Calculated properties

1. copper (Cu) (space group Fm-3m, #225), atomic P_ads on the (100) face, P adsorbed at the step and coordinated to 2 Cu in the edge row and 2 Cu in the terrace, on unreconstructed stepped (9 -1 1) with 11.4 Å terraces and steps parallel to [011], one P every 7.6 Å along the step: r2SCAN+rVV10 on rescaled PBEsol geometries (remark: not checked against measurements) ΔE vs. lowest-energy terrace site 0.03 eV
2. molybdenum (Mo) (space group Im-3m, #229), atomic B_ads on the (110) face, bulk-terminated stepped (5 4 -1) surface, step edge along [1-11], terrace width 11.5 Å, one B per 8.1 Å of step length, step site coordinated to 2 Mo at the foot of the step, 1 Mo on the terrace and 1 Mo at the step edge: DFT (PBEsol) (remark: not checked against measurements) ΔE vs. lowest-energy terrace site -0.47 eV
3. Ru (space group P63/mmc), adsorbed atomic B on the (0001) surface, unreconstructed, with the B step (close-packed, with a triangular microfacet), on the vicinal (01-19) surface with terraces 10.5 Å wide on average, between A and B steps in turn, one B per 8.1 Å of step, with B at the step, bonded to 1 Ru of the step's edge, 1 Ru of the terrace and 2 Ru of the step's foot: RPBE on rescaled PBEsol geometries (remark: not checked against measurements) ΔE vs. lowest-energy terrace site -0.23 eV
4. Al (space group Fm-3m), adsorbed atomic O on the (111) surface, unreconstructed, with the B step (close-packed, with a triangular microfacet), on the vicinal (332) surface with terraces 13.1 Å wide, one O per 8.5 Å of step, with O at the step, in an fcc hollow, bonded to 2 Al of the terrace and 1 Al of the step's foot: DFT (PBEsol) (remark: not checked against measurements) ΔE vs. lowest-energy terrace site 0.11 eV